crystal; space group; functional; result
Tl2SrPbO6; R3; r²SCAN with spin–orbit coupling; "valence-band spin splitting Δv 25 meV; valence-band spin-splitting coefficient α 0.13 eV Å; energy separation of the spin-split conduction bands 0.00 meV; SOC-induced spin-splitting parameter α (conduction band) 0.18 eV Å"
Sr5Ge2P6; Pbam; r²SCAN with spin–orbit coupling; "valence-band spin splitting Δv 0.00 meV; valence-band spin-splitting coefficient α 0.00 eV Å; energy separation of the spin-split conduction bands 0.00 meV; SOC-induced spin-splitting parameter α (conduction band) 0.00 eV Å"
LaIBrF; R3m; r²SCAN with spin–orbit coupling; "valence-band spin splitting Δv 0.00 meV; energy separation of the spin-split conduction bands 11 meV; SOC-induced spin-splitting parameter α (conduction band) 0.13 eV Å"
Na5AgF6; C2/m; r²SCAN with spin–orbit coupling; "valence-band spin splitting Δv 0.00 meV; valence-band spin-splitting coefficient α 0.00 eV Å; energy separation of the spin-split conduction bands 0.00 meV; SOC-induced spin-splitting parameter α (conduction band) 0.00 eV Å"
Cs2AcIO6; R-3m; r²SCAN with spin–orbit coupling; "valence-band spin splitting Δv 0.00 meV; valence-band spin-splitting coefficient α 0.00 eV Å; energy separation of the spin-split conduction bands 0.00 meV; SOC-induced spin-splitting parameter α (conduction band) 0.00 eV Å"
2H-MoSe2; -; r²SCAN with spin–orbit coupling; "valence-band spin splitting Δv 0.00 meV; valence-band spin-splitting coefficient α 0.00 eV Å; energy separation of the spin-split conduction bands 0.00 meV; SOC-induced spin-splitting parameter α (conduction band) 0.00 eV Å"
Cs2Li4BiAs; Pmm2; r²SCAN with spin–orbit coupling; "valence-band spin splitting Δv 0.00 meV; valence-band spin-splitting coefficient α 0.08 eV Å; energy separation of the spin-split conduction bands 8 meV; SOC-induced spin-splitting parameter α (conduction band) 0.27 eV Å"
BiSnTaO6; P-31c; r²SCAN with spin–orbit coupling; "valence-band spin splitting Δv 0.00 meV; valence-band spin-splitting coefficient α 0.00 eV Å; energy separation of the spin-split conduction bands 0.00 meV; SOC-induced spin-splitting parameter α (conduction band) 0.00 eV Å"
FrHgF3; Pm-3m; r²SCAN with spin–orbit coupling; "valence-band spin splitting Δv 0.00 meV; valence-band spin-splitting coefficient α 0.00 eV Å; energy separation of the spin-split conduction bands 0.00 meV; SOC-induced spin-splitting parameter α (conduction band) 0.00 eV Å"
GaBr3; P2_1/c; r²SCAN with spin–orbit coupling; "valence-band spin splitting Δv 0.00 meV; valence-band spin-splitting coefficient α 0.00 eV Å; energy separation of the spin-split conduction bands 0.00 meV; SOC-induced spin-splitting parameter α (conduction band) 0.00 eV Å"
K2Se; Pnma; r²SCAN with spin–orbit coupling; "valence-band spin splitting Δv 0.00 meV; valence-band spin-splitting coefficient α 0.00 eV Å; energy separation of the spin-split conduction bands 0.00 meV; SOC-induced spin-splitting parameter α (conduction band) 0.00 eV Å"
Li8N2Se; I4_1md; r²SCAN with spin–orbit coupling; "valence-band spin splitting Δv 8 meV; valence-band spin-splitting coefficient α 0.10 eV Å; energy separation of the spin-split conduction bands 0.00 meV"
YAg2Cl5; C2/c; r²SCAN with spin–orbit coupling; "valence-band spin splitting Δv 0.00 meV; valence-band spin-splitting coefficient α 0.00 eV Å; energy separation of the spin-split conduction bands 0.00 meV; SOC-induced spin-splitting parameter α (conduction band) 0.00 eV Å"
Ge2ON2; Imm2; r²SCAN with spin–orbit coupling; "valence-band spin splitting Δv 0.00 meV; energy separation of the spin-split conduction bands 0.00 meV"
Ba3Sr4(BO3)3F5; P6_3mc; r²SCAN with spin–orbit coupling; "valence-band spin splitting Δv 0.00 meV; energy separation of the spin-split conduction bands 0.00 meV"
Mg3Hf2ZrN6; C2/m; r²SCAN with spin–orbit coupling; "valence-band spin splitting Δv 0.00 meV; valence-band spin-splitting coefficient α 0.00 eV Å; energy separation of the spin-split conduction bands 0.00 meV; SOC-induced spin-splitting parameter α (conduction band) 0.00 eV Å"
AgRhS2; R3m; r²SCAN with spin–orbit coupling; "valence-band spin splitting Δv 9 meV; energy separation of the spin-split conduction bands 13 meV"
AgZnF5; P-1; r²SCAN with spin–orbit coupling; "valence-band spin splitting Δv 0.00 meV; valence-band spin-splitting coefficient α 0.00 eV Å; energy separation of the spin-split conduction bands 0.00 meV; SOC-induced spin-splitting parameter α (conduction band) 0.00 eV Å"
CuAlTeS; Cc; r²SCAN with spin–orbit coupling; "valence-band spin splitting Δv 4 meV; valence-band spin-splitting coefficient α 0.22 eV Å; energy separation of the spin-split conduction bands 3 meV; SOC-induced spin-splitting parameter α (conduction band) 0.27 eV Å"
C14H10CdN2O5; P2/c; r²SCAN with spin–orbit coupling; "valence-band spin splitting Δv 0.00 meV; valence-band spin-splitting coefficient α 0.00 eV Å; energy separation of the spin-split conduction bands 0.00 meV; SOC-induced spin-splitting parameter α (conduction band) 0.00 eV Å"
C5H12ClGaO; P2_1/c; r²SCAN with spin–orbit coupling; "valence-band spin splitting Δv 0.00 meV; valence-band spin-splitting coefficient α 0.00 eV Å; energy separation of the spin-split conduction bands 0.00 meV; SOC-induced spin-splitting parameter α (conduction band) 0.00 eV Å"
CsNbMoO6; P3; r²SCAN with spin–orbit coupling; "valence-band spin splitting Δv 0.00 meV; energy separation of the spin-split conduction bands 47 meV"
YZnSbO; P4/nmm; r²SCAN with spin–orbit coupling; "valence-band spin splitting Δv 0.00 meV; valence-band spin-splitting coefficient α 0.00 eV Å; energy separation of the spin-split conduction bands 0.00 meV; SOC-induced spin-splitting parameter α (conduction band) 0.00 eV Å"
K3Ba2PaO6; C2/m; r²SCAN with spin–orbit coupling; "valence-band spin splitting Δv 0.00 meV; valence-band spin-splitting coefficient α 0.00 eV Å; energy separation of the spin-split conduction bands 0.00 meV; SOC-induced spin-splitting parameter α (conduction band) 0.00 eV Å"